Simulation summary

According to r2SCAN meta-GGA, a (1 1 0)-oriented HgBeSi2As4 surface in No. 82 has a surface energy of 0.70 J/m2.

At the r2SCAN meta-GGA level, a (1 0 3)-oriented GaKSb4 surface in No. 62 shows a surface energy of 0.47 J/m2.

At the r2SCAN meta-GGA level, the (113) surface of Sr2Zn3(PO4)2(TeO3)2 in P21/c (remark: perhaps lowered by a distortion) shows a surface energy of 0.82 J/m2.

According to r2SCAN+rVV10, a (1 0 0)-oriented rock-salt magnesium sulphide surface has a surface energy of 0.63 J/m2.

At the r2SCAN meta-GGA level, a (1 0 3)-oriented CoFe6Si surface in No. 123 shows a surface energy of 2.54 J/m2.

According to r2SCAN meta-GGA, the (311) surface of Fe2Pd in Fd-3m has a surface energy of 2.03 J/m2.

According to r2SCAN meta-GGA, a (10-10)-oriented RuSm6O12 surface in No. 148 has a surface energy of 1.05 J/m2.

According to r2SCAN meta-GGA, a (1 1 0)-oriented ZnK2GeTe4 surface in No. 121 has a surface energy of 0.20 J/m2.

According to r2SCAN+rVV10, a (1 0 0)-oriented CdCa3Te4 surface in No. 215 has a surface energy of 0.50 J/m2.

According to r2SCAN+rVV10, a (0001)-oriented 1T-rhodium ditelluride surface has a surface energy of 0.41 J/m2.

At the r2SCAN meta-GGA level, a (1 0 0)-oriented Ir2ThSi2 surface in No. 129 shows a surface energy of 1.81 J/m2.

According to r2SCAN meta-GGA, a (01-12)-oriented AlFe3Sc2 surface in No. 166 has a surface energy of 1.89 J/m2.

According to r2SCAN meta-GGA, a (1 1 1)-oriented IrCr3N surface in No. 221 has a surface energy of 2.41 J/m2.

At the r2SCAN+rVV10 level, the (101) surface of CdSiBi2 in I-42d shows a surface energy of 0.56 J/m2.

According to r2SCAN+rVV10, a (1 1 2)-oriented surface of plagionite (Pb5Sb8S17) has a surface energy of 0.32 J/m2.

According to r2SCAN meta-GGA, a (1 0 0)-oriented t-lanthanum orthovanadate surface has a surface energy of 0.52 J/m2.